First-principles data

With PBEsol on r²SCAN+rVV10 geometries, we obtain for a suspended 5-cation-layer-thick membrane cut parallel to the (011) plane of polar orthorhombic HfO$_2$ (Pmn2_1) (indexed on a 3.4 × 5.1 × 3.8 Å cell, 1×2 cell, with 1 × (O²⁻ added on the positive face and O²⁻ taken off on the negative face) per 87 Å² cell) (remark: not checked against measurements; includes the effect of the field from its faces' net charge; it may have no barrier to the lower form; only metastable) a surface excess energy per unit area relative to the parent crystal, averaged over both sides of 1.240 J m-2 and a ΔE$_{tot}$ w.r.t. the bulk P21/c phase of 451.3 meV per cation.
With LDA on r²SCAN+rVV10 geometries, we obtain for an unsupported (111) nanosheet comprising 5 cationic layers of orthorhombic Pca21-ZrO$_2$ (polar axis along c, 1×2 cell, OH⁻ added to the positive face and H⁺ to the negative face, 3 of each per 92 Å² cell) (remark: not checked against measurements; includes the effect of the field from its faces' net charge) a surface excess energy per unit area relative to the parent crystal and gaseous H$_2$O at 0 K, averaged over both sides of 0.957 J m-2, an energy measured from the monoclinic (P21/c) bulk and a reservoir of free H$_2$O at 0 K of 313.5 meV per cation and an E(products) − E(reactants) per pair of charges put on the faces when the bare slab takes up H$_2$O of -2.195 eV.